Computed values

ScBi2AlO6 (R3) was studied in DFT (PBEsol), where its lowest ω_opt(Γ) (< 0 if imaginary) equals 97.65 1/cm.

niobium subcarbide (Nb2C) (P-3m1) (+0.8% (0001) biaxial strain) was studied in DFT (PBE), where its lowest ω_opt(Γ) (< 0 if imaginary) equals 146.1 1/cm.

Within PET-MAD-S 1.6 (machine-learned potential), HgZrNSb (P3m1) (remark: doubtful: it relaxed to a cell whose proportions differ from the given one's by over 8%) is found to have a lowest ω_opt(Γ) (< 0 if imaginary) of 32.85 1/cm.

Within SevenNet-l3i5+D3(BJ) (machine-learned potential), Zn2HfSiO6 (R3) is found to have a lowest ω_opt(Γ) (< 0 if imaginary) of 78.56 1/cm.

Within PET-OMAD-S (machine-learned potential), SnSi7C8 (R3m) is found to have a lowest ω_opt(Γ) (< 0 if imaginary) of 73.81 1/cm.

zircon-type yttrium orthophosphate (+6.75% [100]/[001] shear strain) was studied in PET-MAD-S 1.6 (machine-learned potential), where its lowest ω_opt(Γ) (< 0 if imaginary) equals 107.3 1/cm.

Within DFT (PBEsol), theta-tantalum mononitride (P-6m2) (ε_biax = +1% in the (0001) plane, all other strains zero) is found to have a lowest ω_opt(Γ) (< 0 if imaginary) of 516.5 1/cm.

ordered W0.5Mo0.5Te2 (P-6m2) (+1% (0001) biaxial strain) was studied in rev-vdW-DF2, where its lowest ω_opt(Γ) (< 0 if imaginary) equals 24.42 1/cm.